DFT results

crystal & symmetry & functional & result \\
\hline
Bi₂RuCoO₆ & C2/m, #12 & HSE & calculated electronic band gap 0.00 eV \\
Mg2C & Fm-3m & TASK & average electron effective mass 0.25 m_e \\